Calculated properties

DFT-PBE predicts that the (10-10) Zr<sub>3</sub>CN<sub>2</sub> surface (P-3m1) (t<sub>film</sub> = 5.7 Å) (remark: doubtful) has a DOS within ~0.2 eV of E<sub>F</sub> of 0.522 states/eV per atom.

HSE06@PBE predicts that SiSSe (P3m1) has a theoretical smallest direct gap of 2.220 eV.

PBE+D3(BJ) gives In<sub>8</sub>Te<sub>2</sub>Se<sub>5</sub>S (Pm) (remark: doubtful: the gap is so narrow that the bands may be inverted) an effective mass of electrons of 0.06 m₀.

DFT-PBE gives Pd<sub>3</sub>Au (Fm-3m) a ρ<sub>calc</sub> of 13.36 g/cm3, a mean distance to the closest neighbouring atom of 2.752 angstrom, a lattice parameter a of 6.355 angstrom, a mean Au–neighbor distance (8 nearest neighbors) of 2.752 angstrom and a mean Pd–neighbor distance (8 nearest neighbors) of 2.752 angstrom.

DFT-r2SCAN gives a neutral Pb vacancy (site 2 of 2) in Pb4SnS5 (Immm) (30-atom cell) a mean outward relaxation of the nearest neighbours around the defect of 0.090 angstrom and a max. displacement of host atoms of 0.351 angstrom.

PET-OMat-S (machine-learned potential) gives the (110) surface of tetragonal WSi2 (I4/mmm) (9.1 Å film) a surface energy σ of 2.05 J/m^2.

DFT-PBE predicts that a neutral interstitial copper atom (Cu<sub>i</sub>) in Ga<sub>2</sub>NAs (R3m) (28-atom cell, μ<sub>i</sub> = μ<sub>i</sub>(pure element)) has an E<sub>f</sub> of 1.18 eV.

DFT-PBE gives MgZnF<sub>4</sub> (P-42<sub>1</sub>m) a C<sub>33</sub> of 180.3 GPa, a C<sub>44</sub> of 40.66 GPa, a ν<sub>VRH</sub> of 0.313, an aggregate compressional wave velocity V<sub>P</sub> of 6.228 km s⁻¹, a polycrystalline shear wave velocity of 3.249 km s⁻¹ and a θ<sub>D</sub> from elastic constants of 475.8 K.

rSCAN gives orthorhombic CaCl<sub>2</sub> (Pnnm) a theoretical E<sub>gap</sub> of 6.02 eV. As measured, CaCl2 (Pnnm) has a band gap of 10.5 eV (single crystal, XPS and quantum yield).

DFT-PBEsol predicts that the (100) ScAlO<sub>3</sub> surface (C2/m) (t<sub>film</sub> = 12.3 Å) has a mean distance to the closest neighbouring atom of 1.829 angstrom, a distance between the top and bottom atomic planes of the slab of 10.20 angstrom and a shortest interatomic distance of 1.755 angstrom.

DFT-PBEsol gives the (10-10) 6H-ZnS surface (t<sub>film</sub> = 10.9 Å) a theoretical E<sub>gap</sub> of 0.98 eV. Experimentally, bulk ZnS (6H, P63mc) has a band gap of 3.84 eV.

DFT-PBEsol gives the (110) bcc V surface (t<sub>film</sub> = 12.6 Å) a mean distance to the closest neighbouring atom of 2.492 angstrom, a distance between the top and bottom atomic planes of the slab of 10.21 angstrom and a shortest interatomic distance of 2.466 angstrom.